{"compound": "Ca2SbBr", "space_group": "Fm-3m", "method": "PBEsol", "ρ [g cm⁻³]": 4.28}
{"compound": "Hg2Br2ClF", "space_group": "Cm", "system": "(001) face", "method": "band alignment (HSE06, as a correction to r2SCAN+rVV10)", "minimum band offset relative to InP (HSE06) [eV]": -0.60, "barrier height for electron injection from InP (HSE06) [eV]": -0.60, "HSE06 hole injection barrier from InP [eV]": 2.23}
{"compound": "LiGdPt2P2", "space_group": "P-3m1", "method": "r²SCAN", "ρ [g cm⁻³]": 10.47, "energy above the convex hull of competing phases [meV/atom]": 57, "cohesive energy E_c [eV per atom]": 5.04, "density of states at the Fermi level [per eV per atom]": 0.33}
{"compound": "AlIn3P2As2-on-Ga3InAs4 stack (Ga3InAs4 strain +0.2%, anion-first sequence)", "method": "PBEsol", "barrier strain magnitude [%]": 1.73}